Calculated properties

Calculations on a C atom (in C12H31GaN3; bonded to 3 H and C; C-C 1.53 Å; one of 5 alike) of reacted Ga(NEt2)3 (turned into C12H31GaN3 (with H from the slab, on O)) on hydroxylated α-cristobalite SiO2(101) (single silanols, 4.9 OH/nm²) (coverage 0.61 × 10¹⁴ cm⁻²) with r2SCAN+rVV10 (remark: other products may be lower) yield a C–H bond length of 1.09 angstrom and a height z (z = 0 at the top heavy atom of the adsorbate-free surface) of 4.8 angstrom.
With r2SCAN+rVV10, we obtain for a C atom (bonded to 3 H and Si; one of 3 alike) of intact adsorbed SiMe3(NMe2) on fluorinated monoclinic HfO2(001), with 7.6 bridging F per nm² (coverage 0.95 per nm²) (remark: one of several forms of this termination; the surface is metastable, as it has a lower form) a C–H bond length of 1.09 angstrom, a C–Si bond length of 1.86 angstrom and a height z (z = 0 at the top heavy atom of the adsorbate-free surface) of 2.3 angstrom.
With r2SCAN+rVV10, we obtain for a C atom (in C2H5Zn; bonded to 3 H and C) of reacted ZnEt2 (split into C2H5Zn (on Ga and O) and C2H5 (on Ga)) on pristine (010) facet of β-phase Ga2O3 (coverage 0.73 × 10¹⁴ cm⁻²) (remark: the surface is metastable, as it has a lower form; other products may be lower) a C–H bond length of 1.09 angstrom, a C-C bond distance of 1.53 angstrom and a height z (z = 0 at the top heavy atom of the adsorbate-free surface) of 2.4 angstrom.
With r2SCAN+rVV10, we obtain for a C atom (bonded to H, O and C, and to O of the surface) of intact adsorbed benzaldehyde on hydroxylated (-111) surface of monoclinic ZrO2 with 4.5 bridging OH groups per nm² (coverage 0.75 × 10¹⁴ cm⁻²) (remark: a bond of the surface opens) a C–H bond length of 1.10 angstrom, a C–O bond length of 1.33 angstrom, a C-C bond distance of 1.52 angstrom, a distance from adsorbate C to the bonded surface O atom of 1.51 angstrom and a height z (z = 0 at the top heavy atom of the adsorbate-free surface) of 1.3 angstrom.